compound, symmetry, method, remark, result
Ho2Ni2In, Cmmm, r²SCAN, -, elastic stiffness constant C44 45.9 GPa; elastic stiffness constant C55 53.0 GPa; elastic stiffness constant C66 60.6 GPa
Ba3Te2S, "P-3m1, trigonal", r2SCAN+rVV10, -, elastic stiffness constant C11 61.5 GPa; elastic stiffness constant C12 20.1 GPa; elastic stiffness constant C13 27.1 GPa; elastic stiffness constant C33 54.0 GPa; elastic stiffness constant C44 29.9 GPa; elastic stiffness constant C14 10.6 GPa
BaCaPdSi3, Fmmm, r²SCAN, -, elastic stiffness constant C11 157 GPa; elastic stiffness constant C12 34.0 GPa; elastic stiffness constant C13 52.8 GPa; elastic stiffness constant C22 98.3 GPa; elastic stiffness constant C23 29.8 GPa; elastic stiffness constant C33 143 GPa
Ni3MnP4O16, "Pm, monoclinic", r2SCAN+U, -, elastic stiffness constant C46 -2.0 GPa
Al15Ga4AuLa5, "I4mm, tetragonal", r²SCAN, -, elastic stiffness constant C11 115 GPa; elastic stiffness constant C12 52.8 GPa; elastic stiffness constant C13 63.6 GPa; elastic stiffness constant C33 118 GPa; elastic stiffness constant C44 37.0 GPa; elastic stiffness constant C66 52.3 GPa
AuIr2La4, "R-3m, rhombohedral", r2SCAN+rVV10, -, elastic stiffness constant C11 82.0 GPa; elastic stiffness constant C12 32.5 GPa; elastic stiffness constant C13 25.9 GPa; elastic stiffness constant C33 38.8 GPa; elastic stiffness constant C44 12.7 GPa; elastic stiffness constant C14 6.5 GPa
Zr2Si, "I4/mcm, tetragonal", r²SCAN, -, elastic stiffness constant C11 240 GPa; elastic stiffness constant C12 74.0 GPa; elastic stiffness constant C13 77.7 GPa; elastic stiffness constant C33 247 GPa; elastic stiffness constant C44 116 GPa; elastic stiffness constant C66 84.2 GPa
AuSrBaO3, "C2/m, monoclinic", r²SCAN, -, elastic stiffness constant C44 23.5 GPa; elastic stiffness constant C55 35.8 GPa; elastic stiffness constant C66 50.8 GPa; elastic stiffness constant C15 28.5 GPa; elastic stiffness constant C25 12.8 GPa; elastic stiffness constant C35 1.2 GPa
CuPd3Ca2Ge4, "P-4m2, tetragonal", r²SCAN, -, elastic stiffness constant C11 135 GPa; elastic stiffness constant C12 54.4 GPa; elastic stiffness constant C13 92.7 GPa; elastic stiffness constant C33 135 GPa; elastic stiffness constant C44 30.1 GPa; elastic stiffness constant C66 20.3 GPa
Fe3VZr2, "R-3m, rhombohedral", r²SCAN, -, elastic stiffness constant C11 236 GPa; elastic stiffness constant C12 70.1 GPa; elastic stiffness constant C13 70.4 GPa; elastic stiffness constant C33 202 GPa; elastic stiffness constant C44 62.8 GPa; elastic stiffness constant C14 6.6 GPa
AlGa4In2, "Cmmm, orthorhombic", r²SCAN, -, elastic stiffness constant C11 60.7 GPa; elastic stiffness constant C12 53.7 GPa; elastic stiffness constant C13 43.1 GPa; elastic stiffness constant C22 57.3 GPa; elastic stiffness constant C23 52.6 GPa; elastic stiffness constant C33 61.9 GPa
ZnAuAg2Ba, "Imm2, orthorhombic", r²SCAN, -, elastic stiffness constant C11 73.7 GPa; elastic stiffness constant C12 37.9 GPa; elastic stiffness constant C13 57.3 GPa; elastic stiffness constant C22 71.0 GPa; elastic stiffness constant C23 57.5 GPa; elastic stiffness constant C33 73.0 GPa
Ba4Fe3O10, I4/mmm, r2SCAN+U, -, elastic stiffness constant C11 207 GPa; elastic stiffness constant C12 90.4 GPa; elastic stiffness constant C13 76.9 GPa; elastic stiffness constant C33 192 GPa; elastic stiffness constant C44 56.9 GPa; elastic stiffness constant C66 99.7 GPa
Bi3GdO4Cl4, "Pmm2, orthorhombic", r2SCAN+rVV10, -, elastic stiffness constant C44 31.4 GPa; elastic stiffness constant C55 32.8 GPa; elastic stiffness constant C66 65.7 GPa
YPTeSe3, "P-1, triclinic", r2SCAN+rVV10, -, elastic stiffness constant C11 70.5 GPa; elastic stiffness constant C12 20.0 GPa; elastic stiffness constant C13 17.1 GPa; elastic stiffness constant C22 59.2 GPa; elastic stiffness constant C23 11.0 GPa; elastic stiffness constant C33 29.6 GPa
Tl2Cu(SeO4)2·6H2O, "P2_1/c, monoclinic", r²SCAN, -, elastic stiffness constant C46 0.5 GPa
Al4Ag8Sr, "I4/mmm, tetragonal", r²SCAN, -, elastic stiffness constant C11 158 GPa; elastic stiffness constant C12 56.4 GPa; elastic stiffness constant C13 53.3 GPa; elastic stiffness constant C33 154 GPa; elastic stiffness constant C44 19.7 GPa; elastic stiffness constant C66 29.3 GPa
AlLiK2P2, "Ibam, orthorhombic", r²SCAN, -, elastic stiffness constant C44 14.8 GPa; elastic stiffness constant C55 29.9 GPa; elastic stiffness constant C66 15.7 GPa
TeOF2, "P2_1, monoclinic", r²SCAN, -, elastic stiffness constant C44 21.4 GPa; elastic stiffness constant C55 8.8 GPa; elastic stiffness constant C66 36.9 GPa; elastic stiffness constant C15 3.6 GPa; elastic stiffness constant C25 -2.8 GPa; elastic stiffness constant C35 6.7 GPa
TbAsSe, "Pnma, orthorhombic", r²SCAN, -, elastic stiffness constant C11 142 GPa; elastic stiffness constant C12 41.3 GPa; elastic stiffness constant C13 43.2 GPa; elastic stiffness constant C22 162 GPa; elastic stiffness constant C23 52.8 GPa; elastic stiffness constant C33 148 GPa
In8Ca19N7, "Fm-3m, cubic", r²SCAN, -, elastic stiffness constant C11 96.2 GPa; elastic stiffness constant C12 28.8 GPa; elastic stiffness constant C44 38.7 GPa
C6H8CuIN2, P21/c, r2SCAN+rVV10, elastically unstable, elastic stiffness constant C44 0.5 GPa; elastic stiffness constant C55 4.7 GPa; elastic stiffness constant C66 1.5 GPa; elastic stiffness constant C15 -0.7 GPa; elastic stiffness constant C25 -3.5 GPa; elastic stiffness constant C35 4.0 GPa
AlZn2AgSe4, "I-42m, tetragonal", r²SCAN, -, elastic stiffness constant C11 83.6 GPa; elastic stiffness constant C12 51.7 GPa; elastic stiffness constant C13 53.0 GPa; elastic stiffness constant C33 80.9 GPa; elastic stiffness constant C44 32.5 GPa; elastic stiffness constant C66 33.2 GPa
CoMgYLa2, "P4/mmm, tetragonal", r²SCAN, -, elastic stiffness constant C11 66.5 GPa; elastic stiffness constant C12 31.9 GPa; elastic stiffness constant C13 28.9 GPa; elastic stiffness constant C33 73.1 GPa; elastic stiffness constant C44 17.2 GPa; elastic stiffness constant C66 20.3 GPa